{"compound": "Mg₄Hg₂Se₄TeS", "space_group": "Cm, #8", "method": "r2SCAN", "ρ [g cm⁻³]": 4.857, "⟨dNN⟩ [angstrom]": 2.581, "cell length a [angstrom]": 15.79, "b lattice parameter [angstrom]": 4.301, "c [angstrom]": 10.17, "β angle of the conventional unit cell [deg]": 105.5}
{"compound": "Hf₂TiS₃Se₃", "space_group": "R3, #146", "method": "r2SCAN+rVV10", "ρ [g cm⁻³]": 5.979, "⟨dNN⟩ [angstrom]": 2.510, "cell length a [angstrom]": 6.278, "c [angstrom]": 18.01, "average nearest-neighbor distance at the 6-coordinate Hf site [angstrom]": 2.594}